## Cd5STe4 (space group Cm), (010) surface, 6.8 Å film
r²SCAN results
calculated Eg (direct): 1.922 eV

## Mg2AgInS4 (space group Cm), (010) surface, 10.1 Å film
r²SCAN results
calculated Eg (direct): 1.609 eV